Simulation summary

formula & space group & case & method & remark & me* [mₑ] \\
\hline
ordered Hf0.5Ti0.5O2 & Pmc21, no. 26 & - & DFT (PBEsol) & doubtful & 1.53 \\
monoclinic HfO2 & - & +1% equibiaxial strain in (001) & DFT (PBE) & - & 1.45 \\
ordered Cd0.2Mg0.8O & Cm, no. 8 & - & DFT (PBE) & - & 0.31 \\
Cs2LaLuS4 & C2/m & - & r2SCAN meta-GGA & doubtful & 0.53 \\
CSi11 & C2, no. 5 & - & r2SCAN+rVV10 & doubtful & 0.31 \\
Sr2TiN2F2 & I4/mmm & at 10 GPa & r2SCAN meta-GGA & doubtful & 0.19 \\
La2O6TiZn & Fm-3m, no. 225 & - & r2SCAN meta-GGA & - & 0.62 \\
YTaO4 & I41md & on the lattice of ScTaO4 & r2SCAN meta-GGA & - & 0.93 \\
Al2NP & P-6m2 & - & rev-vdW-DF2 & - & 0.16 \\
Hf2Zr3O10 & C2/m & - & DFT (PBEsol) & - & 0.82 \\
ordered Si0.5Ge2.5N4 & Pm, no. 6 & +3% equibiaxial strain in (001) & PBEsol+D3(BJ) & - & 0.26 \\
antifluorite K2Se & Fm-3m, no. 225 & - & LDA (VWN) & - & 0.30 \\
Ge2O8SiSn & Immm, no. 71 & - & DFT (PBEsol) & - & 0.26 \\
Cd2SSe & R3m & - & DFT (PBEsol) & - & 0.07 \\
GeHfO4 & Pmn21, no. 31 & - & DFT (PBEsol) & - & 0.63 \\
As4Cu6Hg3S12 & R3, no. 146 & ε = -3% along [0001], all other strain components zero & DFT (PBEsol) & - & 0.10 \\
α-berlinite (AlO4P) & - & +1% equibiaxial strain in (0001) & DFT (PBE) & - & 0.52 \\
MnS2Zn & Cm, no. 8 & - & PW91 & - & 1.24 \\
BaCaO6Zr2 & Pmm2, no. 25 & - & DFT (PBEsol) & - & 0.65 \\
AlInO4Zn & Imma, no. 74 & -1.5% [010] uniaxial strain & PBEsol+D3(BJ) & - & 0.25 \\
BiGaO3 & P63/mmc, no. 194 & - & DFT (PBEsol) & - & 0.30 \\
S2SeZn3 & P3m1, no. 156 & - & rSCAN & - & 0.18 \\
Al2SSe3Tl2 & P3m1, no. 156 & - & PBE+D3(BJ) & - & 0.10 \\
AsGa3P2 & P3m1, no. 156 & - & GLLB-SC & doubtful & 0.20 \\
O6Pb2SnTi & P4/mmm, no. 123 & - & mBJ & doubtful & 0.95 \\
ordered In0.5Ga0.5S & P-6m2, no. 187 & -2.25% [1-100] uniaxial strain & PBE+D3 & - & 0.17 \\
MnPSe3 & C2/m & - & LDA+U & - & 0.48 \\
Al2GaInO6 & R3, no. 146 & - & DFT (PBE) & - & 0.29 \\
ordered Mg0.5Zn0.5Se & P3m1, no. 156 & - & GLLB-SC & - & 0.17 \\
ordered Ge0.5Si0.5O2 & P21, no. 4 & +1% [100] uniaxial strain & DFT (PBE) & - & 0.59 \\
As2Ge2Te5 & P-3m1, no. 164 & -1.2% equibiaxial strain in (0001) & rVV10 & - & 0.07 \\
AlAs2GaIn2P2 & Pmm2, no. 25 & - & PBE+D3(BJ) & - & 0.09 \\